Simulation summary

HSE06-D3(BJ)//r2SCAN+rVV10 gives the reaction O-SiH(NMe2)2* → O-SiH(NMeCH2)* + HNMe2 (hydrogen transfer between ligands; following O-H* + SiH(NMe2)3 → O-SiH(NMe2)2* + HNMe2; the grafted Si is bonded to one O of the surface) on OH-covered a-SiO$_2$ with 4.1 OH nm⁻² (A = 1.45 nm² per surface cell) (remark: not checked against measurements; one patch of a glass that a learned potential made) an activation barrier of 2.57 eV. optB88-vdW//r2SCAN+rVV10 gives the reaction Ru(PhEt)(Et-chd) → RuC8H12(H)* + C8H10* (addition of the surface's N-H to its Et-chd ligand and its Ru, with what it took from the surface in brackets, in which further bonds part too; Ru(PhEt)(Et-chd) = (1-ethyl-1,4-cyclohexadiene)(ethylbenzene)ruthenium) on β-phase Si$_3$N$_4$(0001) covered by 6.0 OH and 6.0 NH per nm² (A = 1.50 nm² per cell) (remark: r2SCAN+rVV10 missed its lab check on barriers; a higher saddle may lie on the way; a lower path may exist; a spin crossing wasn't calculated; the slab has a lower form) an activation energy from the adsorbed state of 2.52 eV and a ΔE$_{TS}$ (vs. separated reactants) of 1.47 eV. RPBE//r2SCAN+rVV10 gives the etch step (*Ge)2GeCl2 → the surface without it + GeCl2(g) (GeCl2 leaving; once the site has reacted with 1 Cl2) on Si0.5Ge0.5(100)-(2×1), with one Cl on each dimer atom (at a site where one Ge atom starts bonded to Cl at 2.14, Cl at 2.25, Ge at 2.43, Ge at 2.53 Å, 1.22 nm² cell) (remark: r2SCAN+rVV10 missed its lab check on barriers; a lower path may exist; includes the strain of a crowded layer; one random arrangement of the alloy) an E$_{TS}$ − E$_{IS}$ of 0.51 eV, a reverse reaction barrier with an intermediate as the initial state of 0.67 eV and a maximum energy climb along the path through desorption, from any state to a later one of 0.51 eV. rev-vdW-DF2 on r2SCAN+rVV10 geometries predicts that the reaction Si-O + H2O → Si-OH + H-O of one molecule with one Si-O bond in La$_2$Si$_2$O$_7$ with an amorphous structure (single site picked for low TS energy, d(Si–O) = 1.59 Å, attacked Si coordination 4 O, leaving O coordination 1 Si + 2 La, angles to the bond at that O = 105°, 141°) (remark: barely checked against measurements; a learned potential made the glass; other bonds change too; probably about 0.2 eV too low, to judge by coupled cluster on molecules; the search is unsure in glasses with a metal; includes the molecule's move from another atom, where it may react more easily; the attacked bond doesn't fully break; a higher saddle may lie on the way) has an activation energy relative to the molecule's lowest-energy state next to the bond of 0.72 eV. optB88-vdW//r2SCAN+rVV10 gives the reaction RuCpEt(CO)2 → Ru(C5H5)(CO)2* + Et* (opening one of the surface's Si-Si bonds; RuCpEt(CO)2 = dicarbonyl(cyclopentadienyl)(ethyl)ruthenium) on H-capped silicon (100)-(2×1) surface, one H on each atom of the dimers (A = 1.18 nm² per cell) (remark: r2SCAN+rVV10 missed its lab check on barriers) an activation energy from the adsorbed state of 2.08 eV and a ΔE$_{TS}$ (vs. separated reactants) of 1.40 eV. PBE0-D3(BJ) on r2SCAN+rVV10 geometries predicts that the reaction Si-O + H2O → Si-OH + H-O of one molecule with one Si-O bond in amorphous CaMgSi2O6 (mean over 3 typical bonds) (remark: barely checked against measurements; a learned potential made the glass; probably about 0.2 eV too low, to judge by coupled cluster on molecules; the search is unsure in glasses with a metal; at some sites the attacked bond doesn't fully break; includes the molecule's move from another atom, where it may react more easily; at some sites a higher saddle may lie on the way) has an activation energy relative to the molecule's lowest-energy state next to the bond of 1.37 eV. rev-vdW-DF2 on r2SCAN+rVV10 geometries gives the reaction Si-C + HF → Si-F + H-C of one molecule with one Si-C bond in SiBCN (amorphous, 8 at% H, model formula Si$_{28}$B$_{24}$N$_{54}$C$_8$H$_{10}$) (single site selected for low E$_{TS}$, d(Si–C) = 1.82 Å, attacked Si bonded to 3 N + 1 C, leaving C to 1 B + 2 Si at θ = 106°, 133° from this bond) (remark: barely checked against measurements; the glass is a bond-switching model; other bonds change too; this glass's gap and easiest reactions may be those of defects; probably about 0.2 eV too low, to judge by coupled cluster on molecules; the attacked bond doesn't fully break) an activation energy relative to the molecule's lowest-energy state next to the bond of 0.13 eV. optB88-vdW//r2SCAN+rVV10 gives the reaction InMe3 → InMe2* + Me* (InMe3 = trimethylindium) on amorphous HfO$_2$ film surface with an areal OH density of 6.7/nm² (A = 1.19 nm² per cell) (remark: r2SCAN+rVV10 missed its lab check on barriers; one patch of a glass that a learned potential made; the saddle may be that of another motion) an activation energy from the adsorbed state of 0.40 eV and a ΔE$_{TS}$ (vs. separated reactants) of -0.76 eV.